Calculated properties

* interstitial oxygen near the interface between amorphous HfO2 and the underlying amorphous SiO2, 1.0 Å into the amorphous HfO2 from interface 2, bonded to 2 Hf + 1 O at charge +2, bonded to 2 Hf + 1 Si at charge -2, Fermi level at the VBM of amorphous HfO2, against O2 molecules: HISS (remark: one site in one model; the defect moves or rebonds away from this site; not converged with the cell's size; not checked against measurements) formation energy of the -2 charge state 6.10 eV